triclinic La₄Fe₃O₁₂ (space group No. 2) by r2SCAN+U => volume 13 Å³/atom